Crystal, Space group, System, Method, Remark, Result
Ca4Hf4O11, Pm, electrons, r2SCAN+SOC, "The undoped crystal's own electrons and holes change the coefficient by 10 μV/K or more up to 10¹⁸ per cm³ at 900 K, and the second set's often at heavier doping and lower temperature too. Those values hang on the gap, and on giving electrons and holes the same relaxation time. r2SCAN usually makes a gap too narrow. HSE06 gives these bands a gap of 1.52 eV", (PF/τ)_max (300 K) 5.4 ×10¹⁰ W/(m K² s); (PF/τ)_max (600 K) 15 ×10¹⁰ W/(m K² s); (PF/τ)_max (900 K) 25 ×10¹⁰ W/(m K² s)
CaSc₂Te₄, "P2/m, No. 10", electrons, HSE06+SOC, -, largest ratio of power factor to scattering time at 300 K with a thermopower of at least 100 μV/K in magnitude 7.0 ×10¹⁰ W/(m K² s)
half-Heusler HfIrSb, -, holes, r2SCAN+SOC, -, largest ratio of power factor to scattering time at 600 K with a thermopower of at least 100 μV/K in magnitude 25 ×10¹⁰ W/(m K² s)
orthorhombic silver indium selenide, -, electrons, HSE06+SOC, -, (PF/τ)_max (300 K) 1.3 ×10¹⁰ W/(m K² s); (PF/τ)_max (600 K) 3.4 ×10¹⁰ W/(m K² s); (PF/τ)_max (900 K) 6.1 ×10¹⁰ W/(m K² s)